First-principles data

[ωB97X-D3(BJ)] gaseous PbCl2⁺, doublet, cation of: lead dichloride: distance from the lead centre to a ligand chlorine atom = 2.519 Å, angle subtended at Pb by two Cl atoms = 63 °